Computed values

According to r²SCAN, V substituting for Pd (site 1 of 2) in D022 TaPd3 (I4/mmm) (1 in 27) has a substitution energy E_sub of 1.17 eV.

At the r²SCAN level, the point defect Cl_O in trigonal K2SO3 (P-3m1) (site fraction 1/18) (remark: doubtful: it includes the strain energy of another functional's geometry) shows a substitution energy E_sub of 1.93 eV.

At the PBEsol level, the point defect Au_Ir in trigonal IrGe4 (P3121) (site fraction 1/6) shows a substitution energy E_sub of 1.52 eV.

At the optB88-vdW level, the point defect Mo_Cr in L12 CrNi3 (site fraction 1/8) (remark: doubtful: it includes the strain energy of another functional's geometry) shows a substitution energy E_sub of -0.06 eV.

At the PBEsol level, the point defect Pb_Cr in cubic Cr (Im-3m) (site fraction 1/32) (remark: doubtful: two programs disagree under PBEsol) shows a substitution energy E_sub of 3.24 eV.

According to PBEsol, Se substituting for P (next to 3 Al and 1 In) in InAl2P2Sb (Cm) (1 in 12) (remark: doubtful) has a substitution energy E_sub of 0.39 eV.

At the PBEsol level, P substituting for C (next to 1 Mo and 3 Si) in WMoSi3C5 (R3m) (1 in 20) shows a substitution energy E_sub of 0.32 eV.

At the BEEF-vdW level, Ge substituting for Sb (site 1 of 3) in In2Ga3AlSb6 (P-4m2) (1 in 12) shows a substitution energy E_sub of 0.71 eV.

According to PBEsol, the point defect Au_Ag in cubic CaMgAgGa (F-43m) (site fraction 1/8) has a substitution energy E_sub of -0.77 eV.

At the MS1 level, the point defect S_N (site 2 of 3) in trigonal Hf3Zr2TiN6 (P-3m1) (site fraction 1/24) (remark: doubtful: it includes the strain energy of another functional's geometry) shows a substitution energy E_sub of 2.71 eV.

According to HSE06, the point defect Zn_Cu (site 2 of 2) in monoclinic CaMg6Cu6 (C2/m) (site fraction 1/12) has a substitution energy E_sub of -0.17 eV.

At the r²SCAN level, the point defect Ti_Sc in cubic Sc2Mn2O7 (Fd-3m) (site fraction 1/8) shows a substitution energy E_sub of 2.00 eV.

At the HSE06 level, the point defect S_Te in tetragonal CuInSiTe4 (I-4) (site fraction 1/20) shows a substitution energy E_sub of -0.49 eV.

According to rev-vdW-DF2, the point defect In_Sn (next to 4 Au and 2 Sb) in tetragonal AuSn3Sb2 (I4/mmm) (site fraction 1/15) (remark: doubtful: it includes the strain energy of another functional's geometry) has a substitution energy E_sub of -0.06 eV.

According to r2SCAN+rVV10, the point defect Be_P in orthorhombic Ag3PSe4 (Pmn21) (site fraction 1/4) (remark: doubtful: it includes the strain energy of another functional's geometry) has a substitution energy E_sub of 0.28 eV.

At the HSE06 level, the point defect Ag_Se (site 2 of 2) in β-SeO2 (site fraction 1/8) (remark: doubtful: it includes the strain energy of another functional's geometry) shows a substitution energy E_sub of 2.29 eV.

According to PET-MAD-S 1.6 (machine-learned potential), Sb substituting for Se in Hg2SeTe (P-4m2) (1 in 8) has a substitution energy E_sub of 1.04 eV.

According to r²SCAN, the point defect Mg_Bi in cubic Ti3Bi (Pm-3n) (site fraction 1/8) has a substitution energy E_sub of 1.54 eV.

At the vdW-DF-C09 level, the point defect Sn_Pt in orthorhombic PtSi2 (Pnnm) (site fraction 1/8) (remark: doubtful: it includes the strain energy of another functional's geometry) shows a substitution energy E_sub of 2.51 eV.

At the PET-OMat-S (machine-learned potential) level, Zn substituting for Ga in Ba2Pt5Ga4 (Fmmm) (1 in 12) shows a substitution energy E_sub of 0.30 eV.

At the HSE06 level, the point defect Ni_Ru in orthorhombic La5Ru2Au (Fmmm) (site fraction 1/8) shows a substitution energy E_sub of 0.41 eV.

According to r²SCAN, Au substituting for Cu in Ba2CuO4 (I4/mmm) (1 in 5) has a substitution energy E_sub of 0.44 eV.

At the optB88-vdW level, the point defect As_Se (site 2 of 7) in trigonal Hf2Zr2SSe7 (P3m1) (site fraction 1/28) (remark: doubtful: it includes the strain energy of another functional's geometry) shows a substitution energy E_sub of 2.08 eV.

According to PBEsol, the point defect Nb_Ta in a sheet of Ta2CS2 (site fraction 1/14) has a substitution energy E_sub of 0.05 eV.